Simulation summary

With GFN1-xTB (tight binding), we obtain for wurtzite aluminum phosphide (+1.12% shear deformation between [11-20] and [0001]) an energy relative to the unstrained structure of 0.261 meV per atom and a τ_shear of 0.345 GPa.

Calculations on NbWMo (P3m1) (-3% biaxial strain in the (0001) plane) with DFT (PBEsol) yield a volume per atom of 15.7 A^3/atom.

Calculations on GeSc2Se2Te2 (I-4m2, #119) with DFT (PBE) yield a heat of formation of -0.97 eV/atom.

With r2SCAN meta-GGA, we obtain for VWGe4 (Pmc21) a DOS within ~0.4 eV of E_F of 0.397 states/eV per atom.

Calculations on a sheet of Sn2Se3Te with DFT (PBE) (remark: doubtful) yield an electron affinity χ of 5.26 eV.

With DFT-LDA, we obtain for PdKCsF6 (F-43m, #216) (using the CsKNiF6 cell parameters) a theoretical E_gap of 2.14 eV.

Calculations on SnTiSr2O6 (P4/mmm, #123) with r2SCAN meta-GGA yield a theoretical smallest valence-to-conduction band gap at the same k-point of 2.764 eV.

Calculations on MnTiBa2O6 (Fm-3m, #225) with DFT (PBEsol) (remark: not the ground state) yield a ν_VRH of 0.235, an isotropic aggregate V_P of 7.164 km s⁻¹, a transverse sound velocity v_t of the polycrystalline aggregate of 4.219 km s⁻¹ and a θ_D from the mean sound velocity of 607.5 K.

Calculations on a sheet of ZrAsBr (+1% biaxial strain in its plane) with DFT (PBE) yield a theoretical E_gap of 1.83 eV.

Calculations on Al3Ga3NAs5 (Pmm2, #25) with MACE-MPA-0 (machine-learned potential) yield a heat of formation of -0.31 eV/atom.

Calculations on Cu2Ir (P-3m1, #164) with r2SCAN meta-GGA yield a theoretical E_gap of 0.00 eV.

Calculations on GeGa2Te4 (R-3m) (+3% uniaxial strain along [0001], other dimensions held) with DFT (PBE) yield a theoretical E_gap of 0.00 eV.

With PET-OMat-S (machine-learned potential), we obtain for AlGaInAs3 (Pmm2, #25) a θ_D from the mean sound velocity of 294.2 K.

With PBEsol+D3(BJ), we obtain for Ga2In6Se5S3 (Pm, #6) (under biaxial strain of -0.8% in the (001) plane) a theoretical smallest valence-to-conduction band gap at the same k-point of 0.618 eV.

With PET-MAD-S 1.6 (machine-learned potential), we obtain for HgGeO3 (R32, #155) (under biaxial strain of -2% in the (0001) plane) a volume per atom of 11.4 A^3/atom.

Calculations on an ultrathin sheet of MoSSe with DFT (PBEsol) (remark: doubtful) yield an electron affinity χ of 4.37 eV.